Computed values

At the transition-state theory on r²SCAN+rVV10 level, the reaction Hf(NMe2)4 → C8H23HfN4* + H* (by C-H scission; Hf(NMe2)4 = tetrakis(dimethylamido)hafnium) at a full inhibitor layer of 3-hexyne (bound by hexyne → C6H9* + ½ H2; 3.2 per nm²) on Ru(0001) (clean surface) (1.57 nm² cell, gas at 10 Pa) (remark: not checked against measurements; with estimated vibrations) shows an Ea(from adsorbed state, 250 °C) in the Arrhenius rate law of 1.70 eV, a log10 of the forward prefactor in s⁻¹ at 250 °C, with the adsorbed state as the initial state of 8.6, a log10 of the forward rate constant from the adsorbed state (s⁻¹) at 250 °C of -7.8 and a lg of the reactive collision probability at the surface at 250 °C of -19.5.
According to transition-state theory on HSE06-D3(BJ)//r²SCAN+rVV10, the reaction C2H3O2* + NH3 → AcOH + NH2* at a full inhibitor layer of acetic acid (bound by AcOH + OH* → C2H3O2* + H2O; 3.4 per nm²) on amorphous SiO2 film surface with an areal OH density of 4.1/nm² (1.45 nm² cell, gas at 10 Pa) (remark: r2SCAN+rVV10 missed its lab check on layers' densities and losses; a higher saddle may lie on the way; one patch of a glass that a learned potential made; the slab has a lower form) has an Ea(from adsorbed state, 250 °C) in the Arrhenius rate law of 0.75 eV, a log10 of the forward rate constant from the adsorbed state (s⁻¹) at 250 °C of 3.8, a log kb (base 10, backward reaction, s⁻¹) at 250 °C of 7.5 and a lg of the reactive collision probability at the surface at 250 °C of -8.0.
At the transition-state theory on rev-vdW-DF2//r²SCAN+rVV10 level, the reaction Hf(OtBu)4 → C16H35HfO4* + H* (by C-H scission; Hf(OtBu)4 = tetrakis(tert-butoxo)hafnium) at a full inhibitor layer of acetic acid (bound by AcOH → C2H3O2* + ½ H2; 7.4 per nm²), less one molecule per cell, on bare W(110) (1.48 nm² cell, gas at 10 Pa) (remark: not checked against measurements; a higher saddle may lie on the way; with estimated vibrations) shows an Ea(from adsorbed state, 250 °C) in the Arrhenius rate law of 3.19 eV, a log10 of the forward rate constant from the adsorbed state (s⁻¹) at 250 °C of -21.0 and a lg of the reactive collision probability at the surface at 250 °C of -38.0.
At the transition-state theory on HSE06-D3(BJ)//r²SCAN+rVV10 level, the reaction [C4H8O]H* + Hf(NMe2)4 → [C4H8O]Hf(NMe2)3* + HNMe2 (Hf(NMe2)4 = tetrakis(dimethylamido)hafnium) at a full inhibitor layer of butanal (bound by butanal + H* → C4H9O*; 3.0 per nm²) on hydroxylated monoclinic ZrO2(-111) with 4.5 bridging OH nm⁻² (1.33 nm² cell, gas at 10 Pa) (remark: not checked against measurements; from a constrained structure, not a true saddle; the top may be a constrained point on the way into the layer; with estimated vibrations) shows an Ea(from adsorbed state, 250 °C) in the Arrhenius rate law of 0.78 eV, a log10 of the forward rate constant from the adsorbed state (s⁻¹) at 250 °C of 0.2, a log kb (base 10, backward reaction, s⁻¹) at 250 °C of 3.9 and a lg of the reactive collision probability at the surface at 250 °C of -11.7.
At the transition-state theory on rev-vdW-DF2//r²SCAN+rVV10 level, the reaction C2H5O* + H2 → EtOH + H* at a full inhibitor layer of ethanol (bound by EtOH + OH* → C2H5O* + H2O; 5.6 per nm²) on Cu2O(100) with a bridging OH density of 5.6 nm⁻², as a model of the native oxide on Cu (1.43 nm² cell, gas at 10 Pa) (remark: r2SCAN+rVV10 missed its lab check on layers' densities and losses) shows an Ea(from adsorbed state, 250 °C) in the Arrhenius rate law of 1.19 eV, a log10 of the forward rate constant from the adsorbed state (s⁻¹) at 250 °C of -2.1, a log kb (base 10, backward reaction, s⁻¹) at 250 °C of 9.2 and a lg of the reactive collision probability at the surface at 250 °C of -14.1.
At the transition-state theory on HSE06-D3(BJ)//r²SCAN+rVV10 level, the reaction O-[C3H9Si]* + HfCl4 → O-HfCl3* + [C3H9Si]Cl at a full inhibitor layer of (dimethylamino)trimethylsilane (bound by SiMe3(NMe2) + H* → SiC3H9* + C2H7N; 3.4 per nm²) on amorphous TiO2 film surface with an areal OH density of 4.1/nm² (1.46 nm² cell, gas at 10 Pa) (remark: not checked against measurements; from a constrained structure, not a true saddle; one patch of a glass that a learned potential made; the top may be a constrained point on the way into the layer; with estimated vibrations) shows an Ea(from adsorbed state, 250 °C) in the Arrhenius rate law of 0.40 eV, a log10 of the forward rate constant from the adsorbed state (s⁻¹) at 250 °C of 8.2 and a lg of the reactive collision probability at the surface at 250 °C of -3.9.
At the transition-state theory on rev-vdW-DF2//r²SCAN+rVV10 level, the reaction MoCl5 → MoCl4* + Cl* at a full inhibitor layer of CF3COOH (bound by CF3COOH → C2OF3* + O* + ½ H2; 3.9 per nm²), less one molecule per cell, on bare Mo(110) (1.54 nm² cell, gas at 10 Pa) (remark: not checked against measurements; from a constrained structure, not a true saddle; the inhibitors move aside, over an unknown barrier; with estimated vibrations) shows an Ea(from adsorbed state, 400 °C) in the Arrhenius rate law of 0.30 eV, a log10 of the forward rate constant from the adsorbed state (s⁻¹) at 400 °C of 11.0, a log kb (base 10, backward reaction, s⁻¹) at 400 °C of 12.2 and a log10 of the forward rate per site in s⁻¹ at 400 °C, ignoring the reverse reaction of 4.1.
According to transition-state theory on r²SCAN+rVV10, the reaction N-H* + MoCl5 → N-MoCl4* + HCl at a full inhibitor layer of benzotriazole (bound by benzotriazole + NH2* → C6H4N3* + NH3; 3.4 per nm²), less one molecule per cell, on amorphous Si3N4 with 4.3 NH2 and 4.3 NH per nm² (1.16 nm² cell, gas at 10 Pa) (remark: not checked against measurements; from a constrained structure, not a true saddle; its edge-sharing tetrahedra may be unusually reactive; one patch of a glass that a learned potential made; the products lie above the transition state; the slab has a lower form; with estimated vibrations) has an Ea(from adsorbed state, 400 °C) in the Arrhenius rate law of 0.52 eV, a log10 of the forward prefactor in s⁻¹ at 400 °C, with the adsorbed state as the initial state of 13.2, a log10 of the forward rate constant from the adsorbed state (s⁻¹) at 400 °C of 9.3 and a lg of the reactive collision probability at the surface at 400 °C of -1.1.
According to transition-state theory on rev-vdW-DF2//r²SCAN+rVV10, the reaction Hf(MeCp)2Me(OMe) → Hf(MeCp)2(OMe)* + Me* (Hf(MeCp)2Me(OMe) = methoxo(methyl)bis(methylcyclopentadienyl)hafnium) at a full inhibitor layer of acetylacetone (enol) (bound by Hacac → C5H7O2* + ½ H2; 2.7 per nm²), less one molecule per cell, on Cu(111) (clean surface) (1.48 nm² cell, gas at 10 Pa) (remark: not checked against measurements; a lower path may exist; from a constrained structure, not a true saddle; the inhibitors move aside, over an unknown barrier; with estimated vibrations) has an Ea(from adsorbed state, 250 °C) in the Arrhenius rate law of 1.48 eV, a log10 of the forward rate constant from the adsorbed state (s⁻¹) at 250 °C of -2.7, a log kb (base 10, backward reaction, s⁻¹) at 250 °C of 4.6 and a log10 of the forward rate per site in s⁻¹ at 250 °C, ignoring the reverse reaction of -9.2.
At the transition-state theory on optB88-vdW//r²SCAN+rVV10 level, the reaction O-H* + MoCp2H2 → O-MoH2(C5H5)* + CpH (MoCp2H2 = bis(cyclopentadienyl)dihydridomolybdenum) at a full inhibitor layer of (dimethylamino)trimethylsilane (bound by SiMe3(NMe2) + H* → SiC3H9* + C2H7N; 2.7 per nm²), less one molecule per cell, on amorphous Al2O3 film surface with an areal OH density of 7.2/nm² (1.11 nm² cell, gas at 10 Pa) (remark: not checked against measurements; one patch of a glass that a learned potential made; the slab has a lower form; with estimated vibrations) shows an Ea(from adsorbed state, 250 °C) in the Arrhenius rate law of 2.01 eV, a log10 of the forward rate constant from the adsorbed state (s⁻¹) at 250 °C of -7.1, a log kb (base 10, backward reaction, s⁻¹) at 250 °C of 5.4 and a lg of the reactive collision probability at the surface at 250 °C of -14.8.
At the transition-state theory on HSE06-D3(BJ)//r²SCAN+rVV10 level, the reaction O-H* + MoCl5 → O-MoCl4* + HCl at a full inhibitor layer of (dimethylamino)trimethylsilane (bound by SiMe3(NMe2) + H* → SiC3H9* + C2H7N; 2.7 per nm²), less one molecule per cell, on amorphous WO3, OH coverage 4.1 nm⁻² (native WOx model) (1.46 nm² cell, gas at 10 Pa) (remark: not checked against measurements; from a constrained structure, not a true saddle; its electronic state is in doubt; may be too low, as electrons probably enter the slab's coarsely sampled conduction band; one patch of a glass that a learned potential made; with estimated vibrations) shows an Ea(from adsorbed state, 400 °C) in the Arrhenius rate law of 1.64 eV, a log10 of the forward rate constant from the adsorbed state (s⁻¹) at 400 °C of 1.0 and a lg of the reactive collision probability at the surface at 400 °C of -9.5.
At the transition-state theory on r²SCAN+rVV10 level, the reaction [C2H3O2]* + MoCl5 → Cl* + [C2H3O2]MoCl4* at a full inhibitor layer of acetic acid (bound by AcOH + OH* → C2H3O2* + H2O; 3.9 per nm²) on amorphous Ta2O5 film surface with an areal OH density of 4.7/nm² (1.27 nm² cell, gas at 10 Pa) (remark: not checked against measurements; from a constrained structure, not a true saddle; one patch of a glass that a learned potential made; the slab has a lower form; with estimated vibrations) shows an Ea(from adsorbed state, 400 °C) in the Arrhenius rate law of 0.59 eV, a log10 of the forward prefactor in s⁻¹ at 400 °C, with the adsorbed state as the initial state of 13.2, a log10 of the forward rate constant from the adsorbed state (s⁻¹) at 400 °C of 8.8 and a log10 of the forward rate per site in s⁻¹ at 400 °C, ignoring the reverse reaction of 4.1.
At the transition-state theory on optB88-vdW//r²SCAN+rVV10 level, the reaction [C6H6N]* + HfCl4 → Cl* + [C6H6N]HfCl3 at a full inhibitor layer of aniline (bound by aniline → C6H6N* + ½ H2; 4.3 per nm²) on NiAl(110) (clean surface) (0.92 nm² cell, gas at 10 Pa) (remark: not checked against measurements; a lower path may exist; from a constrained structure, not a true saddle; with estimated vibrations) shows an Ea(from adsorbed state, 250 °C) in the Arrhenius rate law of 2.05 eV, a log10 of the forward rate constant from the adsorbed state (s⁻¹) at 250 °C of -7.2 and a lg of the reactive collision probability at the surface at 250 °C of -20.0.
At the transition-state theory on optB88-vdW//r²SCAN+rVV10 level, the reaction Hhfac → hfac* + H* (by O-H scission, with the H going to the surface's N; Hhfac = hexafluoroacetylacetone (enol)) on bare TiN(100) (1.16 nm² cell, gas at 10 Pa) (remark: r2SCAN+rVV10 missed its lab check on sticking probabilities) shows an Ea(from adsorbed state, 250 °C) in the Arrhenius rate law of 0.63 eV, a log10 of the forward rate constant from the adsorbed state (s⁻¹) at 250 °C of 5.8, a log kb (base 10, backward reaction, s⁻¹) at 250 °C of 10.7 and a log10 of the forward rate per site in s⁻¹ at 250 °C, ignoring the reverse reaction of 4.2.
At the transition-state theory on r²SCAN+rVV10 level, the reaction AcOH → OAc* + H* (by O-H scission; AcOH = acetic acid) on Pt(111) (clean surface) (1.07 nm² cell, gas at 10 Pa) (remark: this method missed its lab check on sticking probabilities; its electronic state is in doubt) shows an Ea(from adsorbed state, 250 °C) in the Arrhenius rate law of 0.47 eV, a log10 of the forward prefactor in s⁻¹ at 250 °C, with the adsorbed state as the initial state of 12.4, a log10 of the forward rate constant from the adsorbed state (s⁻¹) at 250 °C of 7.9, a log kb (base 10, backward reaction, s⁻¹) at 250 °C of 7.0 and a lg of the reactive collision probability at the surface at 250 °C of -0.9.
At the transition-state theory on r²SCAN+rVV10 level, the reaction Si-H* + BuPO3H2 → Si-O2P(OH)Bu* + H2 (BuPO3H2 = butylphosphonic acid) on Si(100)-(2×1) with H-Si-Si-H surface dimers (one H per dimer atom) (1.18 nm² cell, gas at 10 Pa) (remark: this method missed its lab check on sticking probabilities) shows an Ea(from adsorbed state, 250 °C) in the Arrhenius rate law of 0.69 eV, a log10 of the forward prefactor in s⁻¹ at 250 °C, with the adsorbed state as the initial state of 11.7, a log10 of the forward rate constant from the adsorbed state (s⁻¹) at 250 °C of 5.0, a log kb (base 10, backward reaction, s⁻¹) at 250 °C of -2.1 and a lg of the reactive collision probability at the surface at 250 °C of -8.1.